We ran DFT-r2SCAN on a complex of a missing oxygen atom and an aluminum dopant on a hafnium site (V_O–Al_Hf) in baddeleyite-type hafnium(IV) oxide (net charge +1, at the O lattice position having 3 Hf atoms 2.04 to 2.14 Å away) (remark: such values missed their lab check) and found that its initial-state O 1s BE shift vs. pristine bulk (one atom, 4.9 Å from defect center) is 0.43 eV, its initial-state O 1s BE shift vs. pristine bulk (one atom, 5.0 Å from defect center) is 0.43 eV and its initial-state O 1s BE shift vs. pristine bulk (one atom, 5.2 Å from defect center) is 0.56 eV.